Simulation summary

* (100) BiIn surface in P4/nmm, 12.2 Å film: PBEsol WF 4.10 eV
* MoScB2 in Amm2: MACE-MPA-0 (machine-learned potential) Hill-averaged shear modulus GH 119.9 GPa, Young's modulus (Voigt–Reuss–Hill average) 300.2 GPa, VRH Poisson's ratio 0.251, aggregate compressional wave velocity VP 7.865 km s⁻¹, transverse sound velocity vt of the polycrystalline aggregate 4.533 km s⁻¹, Debye temperature derived from elastic moduli 662.7 K
* Mg2B in C2/m, P(B) center, 1 in 18: HSE06 substitution energy E_sub 0.05 eV
* Hf4C2SbAs in P-6m2, Nb(Hf) center (site 1 of 2), 1 in 16: r2SCAN+SOC substitution energy E_sub 0.62 eV
* Hf2ZrNbN3 in R3m: BEEF-vdW electronic density of states near the Fermi level (within about 0.2 eV) 0.486 states/eV per atom
* AuTlBr4 in C2/m, sheet, 3 layers: r2SCAN ionization energy 6.91 eV
* In4Pt3 in R-3m, Mg(In) center (7-fold site), 1 in 16: r2SCAN+SOC (remark: doubtful: it includes the strain energy of another functional's geometry) substitution energy E_sub -0.32 eV
* MnPd2O6 in P-31m, sheet, 1 layer: r2SCAN largest local magnetic moment (spin contribution) 2.874 μ_B
* hexagonal Cu3P, As(P) center, 1 in 6: HSE06 substitution energy E_sub 0.30 eV
* (100) Au2SrSiSe4 surface in I222, 9.8 Å film: SCAN+rVV10 E_vac − E_CBM 3.49 eV
* AuRb2Cs3Sb2 in R-3m: HSE06 density 4.766 g/cm³, average nearest-neighbor distance 3.390 Å, a-axis length 6.386 Å, unit-cell parameter c 29.89 Å, average distance from Sb to the nearest atom 2.670 Å
* LiAgUF8 in I-4m2: r2SCAN theoretical bandgap energy 0.98 eV
* Ir3Ca5S6O6 in P-62m: r2SCAN formation energy -1.42 eV atom⁻¹
* InZr3B in Pm-3m, neutral V(B) center, 35-atom cell, from the pure elements: HSE06 (remark: doubtful: it includes the strain energy of another functional's geometry) defect formation energy 2.17 eV
* (010) HfY2MgO6 surface in P21/c, 8.5 Å film: r2SCAN theoretical direct band gap 3.656 eV
* Ga2AlP3 in C2, (100) surface, 17.3 Å film: r2SCAN ionization energy 5.67 eV
* SrSiH6 in R-3m: HSE06 a-axis length 6.610 Å, unit-cell parameter c 6.204 Å, density 2.583 g/cm³, average nearest-neighbor distance 1.704 Å, mean bond length at the Si site for 6-fold coordination 1.589 Å
* (110) Ni2CoFe2Mn surface in P4mm, 5.2 Å film: HSE06 (remark: doubtful: it includes the strain energy of another functional's geometry) surface energy γ 1.20 J/m2
* (100) Ga7Cu2Sr3 surface in C2/m, 4.6 Å film: PET-OMAD-S (machine-learned potential) surface energy γ 0.74 J/m2
* ordered Hf1.5Ti0.5VTa2C5 in Pm: r2SCAN density 11.55 g/cm³, average nearest-neighbor distance 2.181 Å, a-axis length 5.469 Å, b-axis lattice constant 3.151 Å, unit-cell parameter c 12.89 Å, conventional-cell β 98.22 deg
* RuCo5TiTa in Pmm2: r2SCAN+rVV10 theoretical bandgap energy 0.00 eV
* Nb2ZrN3 in R32, neutral Zr(Nb) center (site 2 of 2), 48-atom cell, from the pure elements: PET-MAD-S 1.6 (machine-learned potential) defect formation energy -1.28 eV
* Cu2UP2O10 in C2/m, neutral V(O) center (site 1 of 4), 30-atom cell: HSE06 theoretical HOMO-LUMO gap 1.002 eV, total spin moment per cell 0.000 μ_B, largest local magnetic moment (spin contribution) 0.787 μ_B
* (0001) Al3Co surface in P63/mmc, 11.2 Å film: r2SCAN electronic density of states near the Fermi level (within about 0.2 eV) 0.550 states/eV per atom
* W2N3 in P63/mmc, Nb substituting for W, 1 in 16: HSE06 electronic density of states near the Fermi level (within about 0.4 eV) 0.270 states/eV per atom
* PtRhTiMg in P-42m: PET-OMAD-S (machine-learned potential) formation energy -0.77 eV atom⁻¹
* Mo2Ta4C5 in C2: SOGGA (remark: doubtful: it includes the strain energy of another functional's geometry) formation energy -0.49 eV atom⁻¹
* CaPtPdGa2 in I-4m2, Ge substituting for Ga, 1 in 10: PBEsol electronic density of states near the Fermi level (within about 0.4 eV) 0.438 states/eV per atom
* Sr5N2S2 in C2/m: GLLB-SC electron effective mass m* 0.36 m0
* (010) Cd2SrK2O4 surface in C2/m, 5.6 Å film: LDA (remark: doubtful: it includes the strain energy of another functional's geometry) surface energy γ 0.74 J/m2
* V2HfNb3GeSi2 in Amm2: optPBE-vdW (remark: doubtful: it includes the strain energy of another functional's geometry) formation energy -0.42 eV atom⁻¹
* (100) CrCoAs2 surface in Pmn21, 10.4 Å film: PBEsol electronic density of states near the Fermi level (within about 0.2 eV) 0.690 states/eV per atom, degree of spin polarisation around EF 4.32 %, largest local magnetic moment (spin contribution) 2.781 μ_B